## Pt$_9$TiY$_2$ in P4/mmm, no. 123
r2SCAN meta-GGA results
reflectivity (450 nm): 63 %
reflectivity (550 nm): 59 %
reflectivity (633 nm): 58 %
reflectivity (650 nm): 58 %

## Ge$_2$Pd$_3$Y in P6$_3$/mmc, no. 194
r2SCAN meta-GGA results
formation energy: -0.75 eV atom⁻¹

## Ni$_6$O$_8$Pd in Fm$\bar{3}$m, no. 225
r2SCAN meta-GGA results
average spin moment per Ni atom including induced moments: 1.85 μ_B

## YSc3Ir4 in P4/mmm
r2SCAN meta-GGA results
stiffness coefficient c$_{11}$: 248 GPa
stiffness coefficient c$_{12}$: 103 GPa
stiffness coefficient c$_{13}$: 151 GPa
stiffness coefficient c$_{33}$: 205 GPa
stiffness coefficient c$_{44}$: 77.0 GPa
stiffness coefficient c$_{66}$: 74.1 GPa

## ScHfAg in Cmcm
r2SCAN meta-GGA results
plasma frequency: 3.18 eV
square root of the mean-square Fermi velocity: 3.17 ×10⁵ m/s
electrical resistivity times electron MFP: 17.0 ×10⁻¹⁶ Ω m²
minimum plasma frequency: 2.32 eV
max. plasma freq.: 3.57 eV
ρ$_{0λ}$ along the best axis: 13.0 ×10⁻¹⁶ Ω m²

## Al$_2$Cu$_2$IrNiTi$_2$ in P$\bar{4}$m2, no. 115
r2SCAN meta-GGA results
CIE 1976 lightness: 75
CIELAB red-green coordinate a*: 4
CIELAB yellow-blue coordinate b*: 4
chroma C*: 6

## NiO$_6$SeZn$_2$ in C2/c, no. 15
r²SCAN+U results
average electron effective mass: 0.33 m₀

## PtSnSr$_2$ in P2$_1$/m, no. 11
r2SCAN meta-GGA results
average Bader charge of Sr: 1.35 e
average Bader charge of Pt: -1.66 e
average Bader charge of Sn: -1.03 e

## CaFe$_6$Ge$_6$ in Immm, no. 71
r2SCAN meta-GGA results
average Bader charge of Ca: 1.28 e
average Bader charge of Fe: 0.15 e
average Bader charge of Ge: -0.36 e

## MnP$_2$RuSr in I$\bar{4}$m2, no. 119, 99Ru Mössbauer spectrum
r2SCAN meta-GGA results
Ru isomer shift relative to Ru metal: -0.35 mm/s
Ru quadrupole coupling constant: 0.29 mm/s
principal EFG component V$_{zz}$ at the Ru site: 3.77 ×10²¹ V/m²
quadrupole asymmetry parameter for ruthenium: 0.33

## lutetium orthoaluminate in Pnma, no. 62
HSE06 hybrid DFT results
computed E$_g$ (direct): 7.76 eV
computed band gap with SOC: 7.71 eV

## K$_3$O$_8$ScTa$_2$ in P$\bar{3}$m1, no. 164
r²SCAN shifted to the HSE06 gap results
energy at which direct absorption first reaches 1 per micrometre: 5.96 eV
computed absorption edge offset above E$_g$: 0.12 eV
energy at which direct absorption first reaches 10 per micrometre: 6.46 eV
linear absorption coefficient (direct transitions, 589 nm): 0.00 per μm
ideal solar cell efficiency for a 0.5 μm thick absorber with direct absorption only: 0.0 %

## Cu$_4$La$_4$O$_4$SSe$_3$ in P4mm, no. 99
r²SCAN shifted to the HSE06 gap results
static refractive index n(0): 2.53
high-frequency dielectric constant: 6.42
refractive index n (λ = 589 nm): 2.69
zero-frequency electronic birefringence Δn(0): 0.104
optical birefringence at 589 nm: 0.146
Abbe value: 11

## La2Co in Pnma
r2SCAN meta-GGA results
per-atom electron population of the occupied La(5d) states: 2.4
barycentre of the filled part of the La 5d band referenced to the Fermi energy: -1.59 eV
per-atom electron population of the occupied La(4f) states: 0.2
barycentre of the filled part of the La 4f band referenced to the Fermi energy: -1.42 eV
per-atom electron population of the occupied Co(3d) states: 7.9
barycentre of the filled part of the Co 3d band referenced to the Fermi energy: -1.63 eV

## Ca$_2$La$_4$N$_2$Sb$_3$ in I4/mmm, no. 139
r²SCAN+rVV10 results
volume: 28.4 Å^3/atom

## matlockite-type gadolinium oxide chloride
r2SCAN meta-GGA results
magnitude of the O quadrupole coupling constant: 0.142 MHz
highest nuclear quadrupole resonance frequency of oxygen: 0.043 MHz
principal EFG component V$_{zz}$ at the Cl site: -0.67 ×10²¹ V/m²
quadrupole asymmetry parameter for chlorine: 0.00
magnitude of the Cl quadrupole coupling constant: 1.33 MHz
highest nuclear quadrupole resonance frequency of chlorine: 0.665 MHz